First-principles data

Task: estimate the RPBE ΔSCF on r2SCAN+rVV10 geometries result for a surface Mo atom (bonded to 2 O and 10 Mo, and to C of the adsorbate; 1.0 Å below the adsorbate-free surface's top heavy atom) beside reacted AlEt3 (split into C4H10Al (on O) and C2H5 (on Mo)) on Mo(110) surface with a 1/2 ML (2×1) oxygen overlayer in threefold sites (coverage = 0.89/nm2) (remark: its lab check passed, but had no case like this; other products may be lower).
Answer: Mo 3d5/2 XPS peak position on a Fermi-referenced binding-energy scale calibrated with one measured line 228.33 eV and Mo 3d5/2 binding energy shift relative to the substrate peak 0.43 eV